* K4Cu3Cl8 in I4/mmm: r2SCAN+rVV10 magnetic moment 0.00 Bohr magnetons per atom
* Cd2AsCl2 in P2_1/c: r2SCAN magnetic moment 0.00 Bohr magnetons per atom
* NaCuMn2F8 in P-1: r2SCAN+U magnetic moment 0.67 Bohr magnetons per atom
* MgFe3C in R-3m: r2SCAN magnetic moment 0.00 Bohr magnetons per atom
* Lu2MgTiO6 in Cm: r2SCANh magnetic moment 0.00 Bohr magnetons per atom
* LuMo3B8 in P6/mmm: r2SCAN magnetic moment 0.00 Bohr magnetons per atom
* RbNiPO4 in Pna2_1: r2SCAN+U magnetic moment 0.00 Bohr magnetons per atom
* C2H4N3S2Br in P-1: r2SCAN+D4 magnetic moment 0.00 Bohr magnetons per atom
* K4BeAs2 in R-3m: PBE magnetic moment 0.00 Bohr magnetons per atom
* Fe2GaSi in Fm-3m: r2SCAN (remark: the magnetic order is undecided) magnetic moment 0.00 Bohr magnetons per atom
* Cs3Ag2AuBi2 in C2/m: PBE magnetic moment 0.00 Bohr magnetons per atom
* Ti8CoOs3 in P4/mmm: r2SCAN (remark: the magnetic order is undecided) magnetic moment 0.00 Bohr magnetons per atom
* K2CoPdF6 in R-3: r2SCAN+U magnetic moment 0.10 Bohr magnetons per atom
* K2LiYSb2 in P-4m2: r2SCAN magnetic moment 0.00 Bohr magnetons per atom
* foordite SnNb2O6: r2SCAN+rVV10 magnetic moment 0.00 Bohr magnetons per atom
* CsBaAu3Sb2 in R-3m: r2SCAN+rVV10 magnetic moment 0.00 Bohr magnetons per atom
* CaReO3 in R-3c: r2SCAN magnetic moment 0.00 Bohr magnetons per atom
* Ba4Fe3TiO12 in Cm: r2SCAN magnetic moment 0.00 Bohr magnetons per atom
* Ag2BaSiTe4 in I222: PBE magnetic moment 0.00 Bohr magnetons per atom
* Rb2NaGaAs2 in Pmma: rev-vdW-DF2 magnetic moment 0.00 Bohr magnetons per atom
* YPd2Pt in P4/mmm: r2SCAN magnetic moment 0.00 Bohr magnetons per atom
* rutile FeF2 in P42/mnm: r2SCAN+U magnetic moment 0.00 Bohr magnetons per atom; vs measured: FeF2 (amorphous): saturation moment per atom 1.3 μB (film, approximate; saturated at high field, below 21 K, magnetization)
* LiScU2O8 in C2/m: r2SCAN magnetic moment 0.00 Bohr magnetons per atom
* CsGeI2Cl in Cm: HSEsol magnetic moment 0.00 Bohr magnetons per atom
* TaSe3 in P21/m: r2SCAN+rVV10 magnetic moment 0.00 Bohr magnetons per atom
* TaWN in P4/nmm: r2SCAN magnetic moment 0.00 Bohr magnetons per atom
* CuBe2AlSe4 in I-4: r2SCAN magnetic moment 0.00 Bohr magnetons per atom
* ordered HfI0.5Br1.5 in Cm: r2SCAN+rVV10 magnetic moment 0.00 Bohr magnetons per atom
* Mn2CrI6 in C2/m: r2SCAN+rVV10 magnetic moment 0.00 Bohr magnetons per atom
* Hf2Ni3Be14 in R3m: r2SCAN magnetic moment 0.00 Bohr magnetons per atom
* PbPdF6 in R-3m: r2SCAN magnetic moment 0.00 Bohr magnetons per atom
* Mg2CoMnO4 in P2: r2SCAN+U magnetic moment 0.38 Bohr magnetons per atom